Relaxed structures from a DFT study of the ligand transfer F* + GeCl4 → Cl* + GeFCl3, which hands Cl to a top Al atom (originally bonded to 5 F) on α-AlF3(01-12) at its fivefold site

They can include metastable forms and reference structures, such as a clean host or a free molecule. Learned potentials proposed many of the starting structures, and made any amorphous part.

A slab (Al48Cl4F144Ge), relaxed in r2SCAN+rVV10 with the first 56 atoms held:
197
Lattice="13.872 0 0 0.5614 13.8607 0 0 0 30" pbc="T T F"
F 6.68 0.451 6
F 13.616 0.451 6.001
F 3.353 3.916 6
F 10.285 3.914 6.001
F 6.958 7.379 6.001
F 13.898 7.383 6
F 3.633 10.847 6
F 10.57 10.849 6
F 1.965 0.369 7.363
F 8.901 0.369 7.363
F 3.991 1.794 7.396
F 10.927 1.794 7.397
F 5.574 3.834 7.363
F 12.509 3.834 7.362
F 0.663 5.26 7.395
F 7.6 5.259 7.396
F 2.246 7.3 7.363
F 9.181 7.299 7.362
F 4.272 8.725 7.396
F 11.207 8.725 7.395
F 5.854 10.765 7.363
F 12.791 10.765 7.363
F 0.944 12.19 7.396
F 7.88 12.19 7.396
Al 0.153 0.141 7.579
Al 7.089 0.141 7.579
Al 3.762 3.606 7.579
Al 10.697 3.606 7.58
Al 0.434 7.072 7.579
Al 7.37 7.071 7.579
Al 4.042 10.536 7.579
Al 10.978 10.537 7.579
Al 3.605 0.18 7.966
Al 10.541 0.18 7.967
Al 0.277 3.646 7.966
Al 7.214 3.645 7.967
Al 3.886 7.111 7.966
Al 10.822 7.111 7.965
Al 0.559 10.576 7.966
Al 7.494 10.576 7.966
F 6.93 1.913 8.076
F 13.866 1.913 8.076
F 2.002 3.298 8.083
F 8.938 3.297 8.086
F 3.603 5.378 8.076
F 10.539 5.378 8.075
F 5.611 6.763 8.085
F 12.546 6.763 8.082
F 7.211 8.843 8.075
F 14.147 8.843 8.077
F 2.283 10.227 8.084
F 9.219 10.228 8.083
F 3.883 12.308 8.076
F 10.819 12.308 8.077
F 5.891 13.693 8.084
F 12.827 13.693 8.084
F 4.137 3.339 9.423
F 11.08 3.334 9.42
F 0.815 6.805 9.421
F 7.735 6.82 9.449
F 4.419 10.272 9.425
F 11.359 10.268 9.422
F 1.094 13.735 9.424
F 8.028 13.731 9.42
F 3.291 0.604 9.615
F 10.227 0.604 9.615
F 6.897 4.065 9.614
F 13.838 4.069 9.616
F 3.586 7.537 9.617
F 10.515 7.538 9.613
F 7.182 10.987 9.618
F 14.118 11.001 9.616
F 5.454 0.599 10.879
F 12.393 0.597 10.876
F 0.668 2.017 10.884
F 7.601 2.008 10.868
F 2.129 4.063 10.882
F 9.068 4.053 10.873
F 4.276 5.481 10.883
F 11.225 5.476 10.868
F 5.743 7.529 10.927
F 12.682 7.532 10.867
F 0.95 8.95 10.885
F 7.886 8.942 10.924
F 2.409 10.998 10.88
F 9.347 10.991 10.873
F 4.554 12.414 10.884
F 11.492 12.409 10.88
Al 0.272 0.278 11.139
Al 7.207 0.274 11.137
Al 3.882 3.743 11.139
Al 10.819 3.741 11.133
Al 0.556 7.208 11.137
Al 4.162 10.673 11.142
Al 11.096 10.668 11.137
Al 7.498 7.2 11.199
Al 10.679 0.277 11.348
Al 7.352 3.736 11.344
Al 10.969 7.205 11.345
Al 3.742 0.281 11.351
Al 0.416 3.747 11.352
Al 4.026 7.212 11.356
Al 0.696 10.678 11.351
Al 7.633 10.673 11.356
F 3.49 2.044 11.615
F 10.433 2.041 11.613
F 5.596 3.413 11.608
F 12.536 3.418 11.612
F 7.104 5.488 11.618
F 14.038 5.509 11.615
F 2.269 6.886 11.603
F 9.228 6.865 11.606
F 3.769 8.978 11.616
F 10.718 8.969 11.617
F 5.876 10.357 11.618
F 12.815 10.354 11.613
F 7.38 12.441 11.605
F 14.318 12.441 11.616
F 2.549 13.818 11.614
F 9.487 13.815 11.61
F 6.899 0.734 12.878
F 13.835 0.744 12.878
F 3.576 4.207 12.877
F 10.515 4.213 12.867
F 7.232 7.622 12.94
F 14.127 7.673 12.878
F 3.849 11.141 12.88
F 10.789 11.136 12.875
F 4.128 0.007 13.072
F 7.736 3.413 13.055
F 0.801 3.472 13.074
F 4.372 6.938 13.076
F 11.406 6.931 13.053
F 1.083 10.412 13.074
F 8.034 10.45 13.072
F 11.637 13.858 13.064
F 7.885 5.552 14.303
F 9.387 7.583 14.313
F 2.114 0.637 14.424
F 9.061 0.643 14.377
F 4.258 2.142 14.405
F 11.207 2.136 14.367
F 5.727 4.082 14.437
F 12.662 4.092 14.433
F 0.929 5.607 14.413
F 4.535 9.082 14.429
F 11.503 9.082 14.429
F 12.941 11.048 14.421
F 6 11.055 14.425
F 1.212 12.545 14.427
Al 0.372 0.42 14.525
Al 7.312 0.423 14.528
Al 3.981 3.879 14.524
Al 10.921 3.879 14.513
Al 0.651 7.346 14.529
F 2.393 7.561 14.466
Al 4.261 10.817 14.527
Al 11.199 10.816 14.522
F 8.162 12.551 14.456
Al 7.651 7.298 14.652
Al 3.881 0.4 14.912
Al 10.811 0.41 14.9
Al 0.556 3.863 14.916
Al 7.505 3.866 14.878
Al 4.175 7.323 14.916
Al 11.094 7.329 14.88
Al 0.831 10.796 14.915
Al 7.767 10.789 14.912
F 5.94 6.995 15.046
F 5.681 0.103 15.097
F 12.609 0.098 15.093
F 0.244 2.061 15.139
F 7.198 2.064 15.145
F 9.301 3.544 15.081
F 2.352 3.55 15.097
F 3.848 5.516 15.142
F 10.789 5.526 15.115
F 12.897 7.025 15.108
F 0.518 8.998 15.125
F 7.451 9.022 15.067
F 2.63 10.498 15.103
F 9.581 10.493 15.11
F 4.128 12.465 15.137
F 11.069 12.472 15.123
F 8.107 6.952 16.408
F 3.597 0.829 16.495
F 0.272 4.281 16.501
F 7.25 4.303 16.474
F 3.912 7.728 16.512
F 10.789 7.715 16.479
F 0.535 11.202 16.5
F 7.487 11.182 16.508
Cl 10.425 0.975 16.938
Ge 8.181 6.79 18.205
Cl 9.595 5.301 18.544
Cl 6.22 6.335 18.735
Cl 8.732 8.706 18.809

A slab (Al48Cl4F144Ge), relaxed in r2SCAN+rVV10 with the first 56 atoms held:
197
Lattice="13.872 0 0 0.5614 13.8607 0 0 0 30" pbc="T T F"
F 6.68 0.451 6
F 13.616 0.451 6.001
F 3.353 3.916 6
F 10.285 3.914 6.001
F 6.958 7.379 6.001
F 13.898 7.383 6
F 3.633 10.847 6
F 10.57 10.849 6
F 1.965 0.369 7.363
F 8.901 0.369 7.363
F 3.991 1.794 7.396
F 10.927 1.794 7.397
F 5.574 3.834 7.363
F 12.509 3.834 7.362
F 0.663 5.26 7.395
F 7.6 5.259 7.396
F 2.246 7.3 7.363
F 9.181 7.299 7.362
F 4.272 8.725 7.396
F 11.207 8.725 7.395
F 5.854 10.765 7.363
F 12.791 10.765 7.363
F 0.944 12.19 7.396
F 7.88 12.19 7.396
Al 0.153 0.141 7.579
Al 7.089 0.141 7.579
Al 3.762 3.606 7.579
Al 10.697 3.606 7.58
Al 0.434 7.072 7.579
Al 7.37 7.071 7.579
Al 4.042 10.536 7.579
Al 10.978 10.537 7.579
Al 3.605 0.18 7.966
Al 10.541 0.18 7.967
Al 0.277 3.646 7.966
Al 7.214 3.645 7.967
Al 3.886 7.111 7.966
Al 10.822 7.111 7.965
Al 0.559 10.576 7.966
Al 7.494 10.576 7.966
F 6.93 1.913 8.076
F 13.866 1.913 8.076
F 2.002 3.298 8.083
F 8.938 3.297 8.086
F 3.603 5.378 8.076
F 10.539 5.378 8.075
F 5.611 6.763 8.085
F 12.546 6.763 8.082
F 7.211 8.843 8.075
F 14.147 8.843 8.077
F 2.283 10.227 8.084
F 9.219 10.228 8.083
F 3.883 12.308 8.076
F 10.819 12.308 8.077
F 5.891 13.693 8.084
F 12.827 13.693 8.084
F 4.138 3.341 9.424
F 11.078 3.34 9.423
F 0.812 6.805 9.423
F 7.748 6.801 9.421
F 4.42 10.267 9.421
F 11.358 10.264 9.421
F 1.096 13.733 9.417
F 8.013 13.75 9.453
F 3.308 0.61 9.615
F 10.231 0.606 9.613
F 6.903 4.056 9.62
F 13.837 4.072 9.615
F 3.572 7.536 9.615
F 10.51 7.535 9.615
F 7.18 10.995 9.614
F 14.118 10.999 9.616
F 5.466 0.601 10.933
F 12.398 0.598 10.866
F 0.67 2.019 10.875
F 7.605 2.01 10.931
F 2.128 4.067 10.88
F 9.066 4.061 10.878
F 4.274 5.484 10.88
F 11.213 5.481 10.88
F 5.736 7.529 10.88
F 12.675 7.528 10.877
F 0.949 8.947 10.884
F 7.883 8.939 10.87
F 2.411 10.994 10.878
F 9.348 10.984 10.878
F 4.558 12.41 10.876
F 11.504 12.405 10.867
Al 0.275 0.278 11.13
Al 3.881 3.743 11.141
Al 10.816 3.739 11.141
Al 0.553 7.207 11.14
Al 7.489 7.204 11.137
Al 4.164 10.673 11.137
Al 11.1 10.672 11.136
Al 7.218 0.269 11.207
Al 3.746 0.281 11.349
Al 10.685 0.274 11.344
Al 10.961 7.209 11.349
Al 7.633 10.666 11.346
Al 0.416 3.746 11.351
Al 7.352 3.742 11.358
Al 4.023 7.211 11.35
Al 0.698 10.677 11.35
F 3.488 2.047 11.615
F 10.436 2.039 11.612
F 5.595 3.428 11.618
F 12.535 3.422 11.612
F 7.1 5.51 11.607
F 14.038 5.51 11.617
F 2.269 6.888 11.613
F 9.208 6.886 11.611
F 3.772 8.974 11.614
F 10.715 8.973 11.616
F 5.877 10.343 11.61
F 12.817 10.35 11.614
F 7.383 12.417 11.624
F 14.32 12.44 11.614
F 2.551 13.815 11.596
F 9.507 13.794 11.609
F 13.845 0.748 12.863
F 3.569 4.217 12.875
F 10.517 4.216 12.876
F 7.183 7.666 12.877
F 14.118 7.672 12.879
F 3.859 11.138 12.875
F 10.794 11.144 12.873
F 6.971 0.685 12.959
F 0.799 3.474 13.075
F 7.748 3.509 13.074
F 4.408 6.937 13.071
F 11.356 6.942 13.069
F 8.016 10.346 13.06
F 1.091 10.404 13.07
F 11.656 13.843 13.054
F 4.666 13.857 13.062
F 11.213 2.138 14.331
F 8.158 12.478 14.324
F 2.12 0.649 14.397
F 9.106 0.63 14.407
F 4.266 2.152 14.399
F 5.723 4.124 14.428
F 12.663 4.093 14.449
F 0.931 5.607 14.422
F 7.881 5.614 14.445
F 2.394 7.563 14.429
F 9.339 7.572 14.406
F 4.538 9.072 14.403
F 11.497 9.08 14.413
F 12.951 11.042 14.41
F 1.244 12.538 14.409
Al 0.387 0.415 14.507
Al 3.985 3.886 14.52
Al 10.92 3.875 14.525
Al 0.652 7.346 14.527
Al 7.595 7.347 14.525
Al 4.259 10.81 14.524
Al 11.21 10.818 14.518
F 6.005 11.014 14.454
Al 7.354 0.36 14.684
Al 3.879 0.401 14.887
Al 10.839 0.41 14.887
Al 0.558 3.857 14.922
Al 7.489 3.854 14.914
Al 4.162 7.329 14.911
Al 11.098 7.33 14.906
Al 0.839 10.796 14.908
Al 7.788 10.786 14.881
F 5.637 0.065 15.046
F 12.631 0.066 15.047
F 0.247 2.052 15.134
F 7.164 2.085 15.086
F 9.299 3.55 15.097
F 2.358 3.556 15.095
F 3.848 5.532 15.135
F 10.792 5.529 15.124
F 5.963 7.029 15.094
F 12.898 7.025 15.104
F 0.524 8.996 15.13
F 7.476 8.989 15.145
F 2.635 10.476 15.104
F 9.589 10.48 15.094
F 4.116 12.453 15.131
F 11.082 12.466 15.144
F 3.574 0.826 16.471
F 0.287 4.27 16.509
F 7.211 4.258 16.507
F 3.885 7.756 16.495
F 10.8 7.753 16.488
F 0.541 11.22 16.489
F 7.537 11.208 16.484
F 8.279 13.847 16.468
Cl 10.645 1.035 16.942
Ge 7.956 13.619 18.238
Cl 5.972 13.022 18.425
Cl 7.663 1.703 18.944
Cl 9.396 12.254 18.865
